Compound & Space group & Case & Functional & Remark & E$_{em}$^vert (h⁺ capture, initial q = -2) [eV] \\
\hline
monoclinic HfO$_2$ & P2$_1$/c & H$_{\mathrm{i}}$–V$_{\mathrm{O}}$ center, on the O site with 4 Hf neighbours at a mean 2.20 Å, net spin 0 μB at charge -1 and 1 μB at charge -2 & DD-r2SCAN & the host also self-traps holes; such values missed their lab check & 5.10 \\